Compound  System  Method  Remark  Intrinsic-atomic-orbital (IAO) charge of W (ground state) [e]
amorphous HfO2 on monolayer WS2  W atom (bonded to 5 S at 2.37 to 2.40 Å; 2.4 Å from the defect's centre; 3.0 Å into the monolayer WS2 from the other interface) at an S vacancy (charge 0; 1.5 Å into the monolayer WS2 from the interface) in a stack  HSE06 on HSE06+D3(BJ) geometries  one small model of the interface  0.38